First-principles data

[DFT (PBEsol)] (110) CaLaS2 surface (space group #123), 17.2 Å thin film: work function = 2.20 eV
[HSE12s] Ca5Au2 (space group C2/c): calculated band gap = 0.00 eV
[DFT (r2SCAN)] Ga3B2P3Sb2 (space group R3m): lattice constant a = 3.793 Å, lattice constant c = 47.16 Å
[HSE12] Pb2Bi2S5 (space group #164), nanosheet, 2 ML: calculated band gap = 1.48 eV
[MACE-MPA-0 (machine-learned potential)] Ta3Mo2Rh (space group #123): formation energy = -0.30 eV/atom
[EAM (force field)] Ti2WAl9 (space group #69) (remark: doubtful: it relaxed to a cell whose proportions differ from the given one's by over 8%): shear modulus (Hill average) = 25.76 GPa, Young's modulus (Hill average) = 69.49 GPa, highest zone-centre vibration of the computed cell = 298.7 cm⁻¹, energy of mixing from TiAl3 and WAl3 in the I4/mmm structure = -16.08 meV/atom, Poisson's ratio (Hill average) = 0.349, longitudinal speed of sound in a polycrystal = 5.081 km/s
[mBEEF] (010) AgAlS2 surface (space group #33), 7.9 Å thin film: ionization energy = 6.45 eV
[PET-OMat-S (machine-learned potential)] ZrV3Ni8Ga4 (space group #221): shear modulus (Hill average) = 44.36 GPa, Young's modulus (Hill average) = 122.7 GPa, highest zone-centre vibration of the computed cell = 271.7 cm⁻¹, energy of mixing from VNi2Ga and ZrNi2Ga in the Fm-3m structure = -0.403 meV/atom, Poisson's ratio (Hill average) = 0.383
[r²SCAN+D3(BJ)] PtSSe (space group #6): formation energy = -0.48 eV/atom
[WC] SrPd2Bi (space group #33) (remark: doubtful: it includes the strain energy of another functional's geometry): formation energy = -0.64 eV/atom
[DFT (PBEsol)] LiNbO2 (space group P63/mmc), Pt substituting for Nb, 1 in 8 (remark: doubtful): substitution energy = 6.47 eV
[DFT (PBEsol)] CaNiN (space group #131), N-site P (PN), 1/8 substitution: density of states within about 0.4 eV of the Fermi level = 0.490 states/eV per atom
[DFT (LDA)] 211 MAX phase Ta2AlC, Ta-site Co (CoTa), 1/16 substitution: density of states within about 0.4 eV of the Fermi level = 0.393 states/eV per atom
[r²SCAN+D3(BJ)] Sr2LuWO6 (space group #12): density of states within about 0.4 eV of the Fermi level = 0.370 states/eV per atom
[hybrid DFT (HSE06)] ScSeS (space group C2/m), (001) surface, 20.2 Å film: calculated band gap = 1.38 eV
[DFT (LDA)] VMn2Zn (space group P4/mmm), (110) surface, 6.2 Å film (remark: doubtful): work function = 4.79 eV